Compound	Space group	Method	Wavelength (dip in reflectance) [nm]	Reflectance (dip in reflectance) [%]
orthorhombic Sr<sub>2</sub>PdCuIn<sub>4</sub>	Amm2	r2SCAN	630	52
tetragonal La<sub>2</sub>MgPd<sub>5</sub>	I4mm	r2SCAN	390	41
tetragonal V<sub>5</sub>RuGa<sub>2</sub>	P-4m2	r2SCAN	410	56
orthorhombic SrCaSi<sub>3</sub>	Cmcm	r2SCAN	560	22